Computed values

Formula	Space group	Case	Theory	Remark	Result
disilicon dinitride oxide (Si₂N₂O)	Cmc2₁	C_N-Hᵢ associate, charge -1, spin 1/2, about C1 symmetry, nucleus: Si with 1 O at 1.64 Å, 2 N at 1.73 to 1.74 Å and 1 C at 1.77 Å, 2.21 Å from the atom with the most spin	DD-PBE0 on HSE06 geometries	this charge is never the stable one; the isotropic part lacks core polarization	²⁹Si isotropic hyperfine coupling constant -8.34 MHz; ²⁹Si anisotropic HFCC A_aniso (A∥ = A_iso + 2A_aniso) -2.28 MHz
titanium (Ti)	P6₃/mmc	Al diffusion by exchange with a vacancy, Ti-site substitutional–vacancy pair, vacancy also on the Ti site	optB86b-vdW on r²SCAN geometries	the same calculation in r2SCAN missed its lab check on differences between solutes	activation energy of diffusion with equilibrium vacancies 2.97 eV; diffusion activation energy at constant vacancy concentration 0.79 eV
W at the Σ13 (31-40)[0001] symmetric tilt grain boundary in hcp Ru	-	substituting on the most open Ru site, one solute atom per 0.83 nm²	r²SCAN	this method missed its lab check	impurity segregation energy with respect to the substitutional position in bulk Ru (negative = attractive) -0.28 eV
isolated system of one neutral calcium atom and one neutral lutetium atom	-	lowest-lying state found, rV(r)/(Z_1Z_2) in atomic units	scalar-relativistic r²SCAN	not checked against measurements	screening function χ at an internuclear separation of 1.3 Å 0.00258; screening function χ at an internuclear separation of 1.4 Å 0.00189; screening function χ at an internuclear separation of 1.5 Å 0.00139; screening function χ at an internuclear separation of 1.6 Å 0.00102; screening function χ at an internuclear separation of 1.8 Å 0.000562; screening function χ at an internuclear separation of 2 Å 0.000307
wurtzite AlN co-doped with Ca (8.33% of cation sites) and Zr (8.33% of cation sites)	-	(0001) film, -1% biaxial strain, one Al₄₀Ca₄Zr₄N₄₈ SQS	PBEsol	not checked against measurements	ε_⊥^S (static, E ⊥ c) 9.46; c-axis static dielectric constant, strain-clamped 11.78
5-layer stack of WSe2 in AbA CaC BcB CbC BaB stacking	-	stacking listed bottom to top, anions in uppercase	r²SCAN+rVV10	not checked against measurements	change in average atomic-site electrostatic potential from layer 4 to layer 5 (numbered from the bottom up) -53.9 mV; upward e⁻ transfer (layer 4 → layer 5) 1.49 ×10¹² cm⁻²
perovskite-phase SrTiO₃ with Zr occupying 1 of the Ti sites in 4 formula units	-	P1 film in (110) orientation, epitaxial strain η = 0%, pseudocubic axes chosen so that a ≤ b, one domain, lattice vectors held fixed, T = 0 K	LDA	the same calculation in r2SCAN+rVV10 missed its lab check; for one orientation of the dopants; seems to include a switch that may be irreversible; the cell is polar, so this may be a frozen ferroelectric's response; omits the quantum motion that keeps real SrTiO3 non-polar	through-thickness large-signal dielectric constant κ for a ±1 MV/cm field swing 218; field-induced polarization perpendicular to the film at 1 MV/cm, for the stiffer field polarity 7.79 μC/cm2; out-of-plane W_st at 1 MV/cm (stiffer field polarity) 3.45 J/cm³
a-HfO₂ (6.7 OH/nm²)	-	MoCl5 adsorbed on a full inhibitor layer of butanethiol (bound by BuSH + OH* → C4H9S* + H2O; 3.3 per nm²), 1.19 nm² of surface per supercell	transition-state theory on HSE06-D3(BJ)//r²SCAN+rVV10	not checked against measurements; one patch of a glass that a learned potential made; with estimated vibrations	Arrhenius activation energy E_a,des for desorption of the intact molecule, T = 400 °C 1.67 eV; log10 of the rate constant for non-dissociative desorption in s⁻¹ at 250 °C 3.0; log10 of the rate constant for non-dissociative desorption in s⁻¹ at 400 °C 6.5; log10 of the rate constant for non-dissociative desorption in s⁻¹ at 550 °C 8.8
wurtzite AlN with Sr on 25% of the cation sites and Hf on 25% of the cation sites	-	stress-free, one quasi-random Al24Sr12Hf12N48 cell	r²SCAN	-	ε_⊥^S (static, E ⊥ c) 12.01; c-axis static dielectric constant, strain-clamped 14.92
amorphous oxide of Ga and Zn in the atomic ratio 5:1	-	O atom (bonded to 3 Ga; 2.60 Å from the defect) at an O vacancy holding one H (charge +1; as H on metal; the missing O was bonded to 2 Ga and 1 Zn; nearest metals Ga at 1.9 Å, Ga at 2.0 Å, Ga at 3.2 Å, Ga at 3.3 Å and Zn at 3.5 Å)	r²SCAN	not checked against measurements; a learned potential made the glass; without the cell's charged background, about 0.2 eV higher per unit of positive charge; with the core hole its sign may differ	O 1s binding energy shift in the initial-state approximation, relative to the O mean in the pristine film 0.94 eV; initial-state ΔBE(O 1s) vs. the same atom without the defect 0.37 eV
CH3CH(CH3)NC(CH3)O adsorbed on Cu(111)	-	-	optB88-vdW//rev-vdW-DF2	the same calculation in rev-vdW-DF2 missed its lab check	formation energy with CH₄(g), H₂O(g), NH₃(g) and H₂(g) as reference species 3.54 eV
dissociative electron attachment to gas-phase TaO₂F yielding O⁻ and TaOF	-	-	B2GP-PLYP-D3(BJ)//ωB97X-D3(BJ)	not checked against measurements	thermochemical threshold at 0 K 5.56 eV
gas-phase oxidative addition of HCl to IrH(CO)₃ to form IrH₂Cl(CO)₃	-	-	PW6B95-D3(BJ)//ωB97X-D3(BJ)	the same calculation in ωB97M-V missed its lab check on transition metals' reaction enthalpies	H(products) − H(reactants) at 298 K -72.9 kJ mol⁻¹
gas-phase reaction GeH3(NiPr2) → GeH3(NHiPr) + propene	-	-	transition-state theory on ωB97M-V//PBE0-D3(BJ)	not checked against measurements	log10[k∞(200 °C)/s⁻¹] -16.6; log10[k∞(300 °C)/s⁻¹] -11.3; log10[k∞(400 °C)/s⁻¹] -7.6
Ir(111) (clean surface)	-	C atom (bonded to 3 H and Si; one of 3 alike) of intact adsorbed SiMe3(OMe), adsorbed at an areal density of 0.98/nm²	r²SCAN+rVV10	-	shortest C-H bond distance 1.09 Å; C-H bond length (max) 1.10 Å; C–Si bond length 1.86 Å; vertical offset Δz from the highest non-H atom of the pre-adsorption surface 3.3 Å
gaseous TiCl4(SMe2)	-	name: tetrachloro(dimethyl sulfide)titanium	B2GP-PLYP-D3(BJ)//ωB97X-D3(BJ)	not checked against measurements	vertical ionization energy 9.69 eV; adiabatic ionization energy (AIE) with the cation as a loose complex of fragments 8.73 eV; VEA 1.95 eV; adiabatic electron affinity EA_ad 2.45 eV; first VDE of the corresponding monoanion 2.78 eV
Si(110), with one H on each top Si atom	-	etch step (*Si)(*SiH)2Si(OH) + H2O(g) + H2O(g) → (*Si)(*SiH)Si(OH)2 + *SiH2 + H2O(g) (H2O breaking the Si-Si chain bond, with a second H2O as the proton's relay), 1.25 nm² cell	HSE06-D3(BJ)//r²SCAN+rVV10 with a CCSD(T) cluster correction	not checked against measurements	coadsorption energy E_coads of both reactant molecules (negative = bound) -0.72 eV; reaction energy from separated reactants to separated products 0.14 eV; reaction energy from separated reactants to adsorbed products -0.03 eV; desorption energy of the gas-phase product 0.17 eV
parallel HfSe₂-on-ZrSe₂ bilayer undergoing a sliding-induced stacking transition from AbC AbC to AbC BcA	-	atomic planes listed from the bottom, A/B/C for anions, layers strained to share one in-plane unit cell	rev-vdW-DF2	not checked against measurements	lattice constant 3.751 Å; change in the electrostatic potential discontinuity, top-side minus bottom-side vacuum -27.9 mV; reversible 2D polarisation P_⊥ (half the absolute change in perpendicular dipole moment per unit area) 0.124 pC/m
gas-phase dissociative ionization e⁻ + Fe(C2Me2)(CO)3 → Fe(C2Me2)(CO)2⁺ + CO + 2 e⁻	-	C2Me2: 2-butyne	PBE0-D3(BJ)//ωB97X-D3(BJ)	not checked against measurements	thermochemical threshold at 0 K 7.93 eV
the first transition state in the aqueous cleavage of the Si-O bond of Si(OH)F2-OSiH3 (a cluster model of SiO2) by HF2⁻	-	4 further explicit waters, etchant at 1 mol/L, associative path; at this point: Si-F forms and 2 H transfers	ωB97M-V/SMD//B3LYP-D4	-	Wiberg index of the scissile Si–O bond to the leaving group 0.75; IAO charge on the central Si atom 2.02 e; IAO atomic charge on the departing O atom -1.02 e; WBI(Si–F, forming) 0.12
TaC	Fm-3m	randomly placed Ru atoms on Ta sites, 2.9 per 100 lattice sites, or 6% of the Ta sites	LDA on PBEsol geometries	-	electronic density of states at the Fermi energy, N(E_F) 0.30 states/(eV atom)
RuTi	Pm3̄m	Co diffusion by exchange with a vacancy, Ti-site substitutional–vacancy pair, vacancy also on the Ti site	PBEsol on r²SCAN geometries	not checked against measurements; an upper bound; activation energies built on it missed their lab check	migration barrier in all three dimensions 2.75 eV; peak energy of the highest impurity–vacancy exchange step, measured from the most strongly bound impurity–vacancy pair 2.46 eV
amorphous indium gallium zinc oxide with an atomic ratio of In:Ga:Zn = 1:3:6	-	Ga atom (bonded to 4 O; to 5 O without the defect; 1.84 Å from the defect) at an O vacancy (charge +2; the missing O was bonded to 1 Ga and 2 Zn; nearest metals Ga at 1.8 Å, Zn at 2.6 Å, Zn at 3.0 Å, Zn at 3.3 Å and Zn at 3.5 Å)	r²SCAN	such values missed their lab check; a learned potential made the glass; includes a lasting rearrangement of the glass	quadrupole interaction constant C_Q of the ⁷¹Ga nucleus -12.4 MHz; EFG asymmetry parameter η 0.73
W cluster with 4 atoms on Ta(110)	-	minimum-energy surface-parallel geometry	r²SCAN+rVV10	-	shortest W-W distance in the cluster 2.53 Å; shortest distance to a surface Ta atom 2.55 Å; net Bader charge of the cluster -1.49 e; Σm_Hirshfeld over the cluster atoms (spin only) 0.0 μ_B; cluster–support adhesion energy, E_adh (gas-phase cluster fixed in the adsorbed geometry as reference, positive for binding) 16.85 eV
short-circuited metal-ferroelectric-metal capacitor of P4mm BaTiO₃(001) with LaO-terminated LaNiO₃(001) as the metal	-	17 cation planes thick, ending in TiO2, cubic perovskite LaNiO3 strained to fit the film, abrupt single-domain model, planes counted from the interface that the polarization points away from	r²SCAN+rVV10	not checked against measurements	out-of-plane polar cation–anion displacement in cation layer 7 0.08 Å; out-of-plane polar cation–anion displacement in cation layer 8 0.06 Å; out-of-plane polar cation–anion displacement in cation layer 9 0.08 Å; out-of-plane polar cation–anion displacement in cation layer 10 0.06 Å; out-of-plane polar cation–anion displacement in cation layer 11 0.08 Å; out-of-plane polar cation–anion displacement in cation layer 12 0.06 Å
interstitial hydrogen near the interface between amorphous HfO₂ and the underlying amorphous Al₂O₃	-	host a-Al₂O₃, depth from interface 2: 0.3 Å, bonded neighbors: 1 O at q = +1, 2 Hf at q = -1, Fermi level: VBM of a-HfO₂, reservoir: H₂ molecules	r²SCAN	one site in one model; not converged with the cell's size; not checked against measurements	E_form(q = -1) 3.01 eV
glassy Ga₂O₃	-	Ga atom (bonded to 4 O; to 5 O without the defect; 2.30 Å from the defect) at an O vacancy holding one H (charge +1; as H on metal; the missing O was bonded to 4 Ga; nearest metals Ga at 1.8 Å, Ga at 2.1 Å, Ga at 2.2 Å, Ga at 2.3 Å and Ga at 3.4 Å)	r²SCAN	not checked against measurements; a learned potential made the glass; without the cell's charged background, about 0.2 eV higher per unit of positive charge; with the core hole its sign may differ	Ga 1s binding energy shift in the initial-state approximation, relative to the Ga mean in the pristine film 0.41 eV; initial-state ΔBE(Ga 1s) vs. the same atom without the defect 0.35 eV
IGZO (InGaZnO₄)	P2/m	Nᵢ, Ga and Zn ordered in rows, charge +1, spin 1, about Cs symmetry, nucleus: O with 1 Zn at 2.00 Å and 3 In at 2.14 to 2.17 Å, 2.84 Å from the atom with the most spin, mean of 2 alike	HSE06	this charge is never the stable one	p contribution to the site's PAW-sphere spin magnetisation 0.022 electrons
amorphous Al2O3 with 7.2 OH per nm²	-	reaction C2H5S* + H* → EtSH at a full inhibitor layer of ethanethiol (bound by EtSH + OH* → C2H5S* + H2O; 4.5 per nm²), 1.11 nm² cell	transition-state theory on HSE06-D3(BJ)//r²SCAN+rVV10	r2SCAN+rVV10 missed its lab check on layers' densities and losses; one patch of a glass that a learned potential made; the slab has a lower form; with estimated vibrations	E_A (Arrhenius) for volatile product desorption at 250 °C 1.04 eV; common logarithm of k_des in s⁻¹ for the volatile product at 250 °C 7.3
LiAl	Fd-3m	Cl on Li's site	RPBE + defect scattering theory	not checked against measurements; may not be converged with the cell's size	Δρ_0/c in the dilute limit 8.90 μΩ cm per at.%
one K atom on free-standing monolayer 1H-WSe2 with two Se vacancies, one in each face and as close as they can be	-	-	r²SCAN+rVV10	this method missed its lab check	−ΔE_ads at the most stable site, relative to the free atom 2.40 eV; energy change on moving one K atom from the bulk to its most stable site -1.48 eV; most favorable site energy, adatom on the perfect sheet as reference -1.18 eV
SiHMe3 adsorbed on amorphous Si3N4 with 4.3 NH2 and 4.3 NH per nm²	-	coverage 0.86 per nm², intact	r²SCAN+rVV10	one small patch, and a learned potential made the glass; the surface is metastable, as it has a lower form; at best metastable, as a reacted form is lower in r2SCAN+rVV10	closest-contact distance between adsorbate H and surface Si atoms not bonded to each other 2.98 Å